Computed values

- Fe₅Ir (#123), (101) slab, 8.0 Å thick film: PBEsol+DMFT maximum long-time d-shell magnetic moment in the paramagnetic phase 2.760 Bohr magnetons, maximum instantaneous local moment of a d shell 2.910 Bohr magnetons
- NbInS2 (P-6m2), (11-20) surface, 4.9 Å film: PBEsol+DMFT maximum long-time d-shell magnetic moment in the paramagnetic phase 0.140 Bohr magnetons, maximum instantaneous local moment of a d shell 1.661 Bohr magnetons, quasiparticle mass enhancement 1/Z 1.072
- Ta2Mn3Ge (R-3m), neutral Ge vacancy, 24-atom cell: PBEsol+DMFT maximum long-time d-shell magnetic moment in the paramagnetic phase 1.408 Bohr magnetons, maximum instantaneous local moment of a d shell 2.438 Bohr magnetons
- D022 vanadium trialuminide: PBEsol+DMFT maximum long-time d-shell magnetic moment in the paramagnetic phase 0.152 Bohr magnetons, maximum instantaneous local moment of a d shell 1.846 Bohr magnetons
- ordered Hf₀.₅Ti₁.₅BiP (#156): PBEsol+DMFT maximum long-time d-shell magnetic moment in the paramagnetic phase 0.093 Bohr magnetons, maximum instantaneous local moment of a d shell 1.646 Bohr magnetons, quasiparticle mass enhancement 1/Z 1.144
- ordered Zr₀.₇₅Ti₀.₂₅N (#139), neutral vacancy on the Zr sublattice (site 1 of 2), supercell size: 32 atoms: PBEsol+DMFT maximum long-time d-shell magnetic moment in the paramagnetic phase 0.143 Bohr magnetons, maximum instantaneous local moment of a d shell 1.422 Bohr magnetons
- Co₂NiPd₆ (#69): PBEsol+DMFT maximum long-time d-shell magnetic moment in the paramagnetic phase 1.862 Bohr magnetons, maximum instantaneous local moment of a d shell 1.994 Bohr magnetons
- hcp elemental iron (#194): PBEsol+DMFT maximum long-time d-shell magnetic moment in the paramagnetic phase 0.312 Bohr magnetons, maximum instantaneous local moment of a d shell 1.854 Bohr magnetons
- Ba₃LiO₉Ru₂ (#164): PBEsol+DMFT maximum long-time d-shell magnetic moment in the paramagnetic phase 1.409 Bohr magnetons, maximum instantaneous local moment of a d shell 2.107 Bohr magnetons
- σ-dinickel diphosphate, (010) slab, 4.9 Å thick film: PBEsol+DMFT (remark: not the ground state) maximum long-time d-shell magnetic moment in the paramagnetic phase 1.913 Bohr magnetons, maximum instantaneous local moment of a d shell 1.936 Bohr magnetons
- PdAsO4 (I41md): PBEsol+DMFT maximum long-time d-shell magnetic moment in the paramagnetic phase 0.462 Bohr magnetons, maximum instantaneous local moment of a d shell 1.209 Bohr magnetons
- natrochalcite-type Co₂H₃Mo₂NaO₁₀, Ga substituting for Co, 1 of 4 replaced: PBEsol+DMFT maximum long-time d-shell magnetic moment in the paramagnetic phase 2.861 Bohr magnetons, maximum instantaneous local moment of a d shell 2.890 Bohr magnetons
- AsFeHLiO₅ (#2): PBEsol+DMFT (remark: not the ground state) maximum long-time d-shell magnetic moment in the paramagnetic phase 4.730 Bohr magnetons, maximum instantaneous local moment of a d shell 4.755 Bohr magnetons
- ordered Ta₀.₅Nb₀.₅C (#187), Mn substituting for Nb, 1 of 8 replaced: PBEsol+DMFT maximum long-time d-shell magnetic moment in the paramagnetic phase 3.088 Bohr magnetons, maximum instantaneous local moment of a d shell 3.362 Bohr magnetons
- Co₂CuMnN (#10), Ag substituting for Cu, 1 of 6 replaced: PBEsol+DMFT maximum long-time d-shell magnetic moment in the paramagnetic phase 2.973 Bohr magnetons, maximum instantaneous local moment of a d shell 3.265 Bohr magnetons
- B₂BaRh₂ (#139): PBEsol+DMFT maximum long-time d-shell magnetic moment in the paramagnetic phase 0.000 Bohr magnetons, maximum instantaneous local moment of a d shell 1.217 Bohr magnetons, quasiparticle mass enhancement 1/Z 1.031
- Zr2VTe4 (C2/m), (110) surface, 11.2 Å film: PBEsol+DMFT maximum long-time d-shell magnetic moment in the paramagnetic phase 3.139 Bohr magnetons, maximum instantaneous local moment of a d shell 3.309 Bohr magnetons
- As₂BaMnO₈ (#12): PBEsol+DMFT (remark: not the ground state) maximum long-time d-shell magnetic moment in the paramagnetic phase 2.942 Bohr magnetons, maximum instantaneous local moment of a d shell 3.137 Bohr magnetons
- Ca2IrInN (P4/mmm), Mn substituting for Ir, 1 in 6: PBEsol+DMFT maximum long-time d-shell magnetic moment in the paramagnetic phase 3.750 Bohr magnetons, maximum instantaneous local moment of a d shell 3.933 Bohr magnetons
- AuCMnY₂ (#123): PBEsol+DMFT maximum long-time d-shell magnetic moment in the paramagnetic phase 2.811 Bohr magnetons, maximum instantaneous local moment of a d shell 3.144 Bohr magnetons
- Mn8Co (I4/mmm), (110) surface, 10.4 Å film: PBEsol+DMFT maximum long-time d-shell magnetic moment in the paramagnetic phase 2.973 Bohr magnetons, maximum instantaneous local moment of a d shell 3.297 Bohr magnetons
- rhombohedral molybdenum diboride, Ru substituting for Mo, 1 of 8 replaced: PBEsol+DMFT maximum long-time d-shell magnetic moment in the paramagnetic phase 0.078 Bohr magnetons, maximum instantaneous local moment of a d shell 1.719 Bohr magnetons
- CaO₈V₃ (#12): PBEsol+DMFT maximum long-time d-shell magnetic moment in the paramagnetic phase 0.948 Bohr magnetons, maximum instantaneous local moment of a d shell 1.531 Bohr magnetons
- CuNi₂S₂Te₄ (#8): PBEsol+DMFT maximum long-time d-shell magnetic moment in the paramagnetic phase 0.066 Bohr magnetons, maximum instantaneous local moment of a d shell 1.038 Bohr magnetons, quasiparticle mass enhancement 1/Z 1.081
- NiAs-type aluminum monophosphide (#194), Ti substituting for Al, 1 of 18 replaced: PBEsol+DMFT maximum long-time d-shell magnetic moment in the paramagnetic phase 0.136 Bohr magnetons, maximum instantaneous local moment of a d shell 1.512 Bohr magnetons
- Ni₂Rh₃ (#139), Ag substituting for Rh (next to 4 Ni and 8 Rh), 1 of 15 replaced: PBEsol+DMFT maximum long-time d-shell magnetic moment in the paramagnetic phase 0.225 Bohr magnetons, maximum instantaneous local moment of a d shell 1.299 Bohr magnetons
- Hf3TiN4 (P4/mmm): PBEsol+DMFT maximum long-time d-shell magnetic moment in the paramagnetic phase 0.164 Bohr magnetons, maximum instantaneous local moment of a d shell 1.452 Bohr magnetons
- Mo3VS6Se2 (P-6m2), Sb substituting for S (site 2 of 3), 1 in 18: PBEsol+DMFT maximum long-time d-shell magnetic moment in the paramagnetic phase 0.602 Bohr magnetons, maximum instantaneous local moment of a d shell 1.891 Bohr magnetons
- Al₂FeLaO₆ (#146): PBEsol+DMFT (remark: not the ground state) maximum long-time d-shell magnetic moment in the paramagnetic phase 4.753 Bohr magnetons, maximum instantaneous local moment of a d shell 4.776 Bohr magnetons
- Co₂IrMo (#123): PBEsol+DMFT maximum long-time d-shell magnetic moment in the paramagnetic phase 0.301 Bohr magnetons, maximum instantaneous local moment of a d shell 1.755 Bohr magnetons
- Ni₃P₄PdTi₃ (#6): PBEsol+DMFT maximum long-time d-shell magnetic moment in the paramagnetic phase 0.088 Bohr magnetons, maximum instantaneous local moment of a d shell 1.610 Bohr magnetons, quasiparticle mass enhancement 1/Z 1.185
- Co₃NiTi₂ (#166): PBEsol+DMFT maximum long-time d-shell magnetic moment in the paramagnetic phase 0.251 Bohr magnetons, maximum instantaneous local moment of a d shell 1.639 Bohr magnetons